*CH3 → *CH2 + *H over Mo(110) by harmonic transition-state theory on rev-vdW-DF2 (remark: this method missed its lab check on barriers) => decadic logarithm of the forward rate coefficient in s⁻¹ at 200 °C 7.5, decadic logarithm of the forward rate coefficient in s⁻¹ at 300 °C 8.5, decadic logarithm of the forward rate coefficient in s⁻¹ at 400 °C 9.2, lg(k_rev/s⁻¹) at 300 °C, site-normalised, unit coverages 4.7
decomposition step of surface-bound cyclic C(CH)CCCCHCH to cyclic C(C)CCCCHCH plus adsorbed H on Ru(10-15) by harmonic transition-state theory on optB88-vdW//rev-vdW-DF2 (remark: the same calculation in rev-vdW-DF2 missed its lab check on barriers) => decadic logarithm of the forward rate coefficient in s⁻¹ at 200 °C 7.2, decadic logarithm of the forward rate coefficient in s⁻¹ at 300 °C 8.3, decadic logarithm of the forward rate coefficient in s⁻¹ at 400 °C 9.1, lg(k_rev/s⁻¹) at 300 °C, site-normalised, unit coverages 7.7
elementary step CFCO* + * → CF* + CO* on Rh(211) by harmonic transition-state theory on optB88-vdW//rev-vdW-DF2 (remark: the same calculation in rev-vdW-DF2 missed its lab check on barriers) => decadic logarithm of the forward rate coefficient in s⁻¹ at 200 °C 6.6, decadic logarithm of the forward rate coefficient in s⁻¹ at 300 °C 7.9, decadic logarithm of the forward rate coefficient in s⁻¹ at 400 °C 8.8, lg(k_rev/s⁻¹) at 300 °C, site-normalised, unit coverages -2.6
H2O* + O* → 2 OH* on the Ir(111) surface by harmonic transition-state theory on rev-vdW-DF2 (remark: this method missed its lab check on barriers) => log10 of the forward reaction rate per site in s⁻¹ at unit coverages and 200 °C 6.8, log10 of the forward reaction rate per site in s⁻¹ at unit coverages and 300 °C 7.7, log10 of the forward reaction rate per site in s⁻¹ at unit coverages and 400 °C 8.4